Formula & Symmetry & Case & Method & Remark & Lattice parameter along the a axis [Å] & Unit cell dimension c [Å] \\
\hline
SrCaMg2Cu4 & P4/mmm & 2 + 2 superlattice & r²SCAN & doubtful: differences from other cells or methods may come from unequal k-meshes, smearings or other settings & 3.450 & 26.52 \\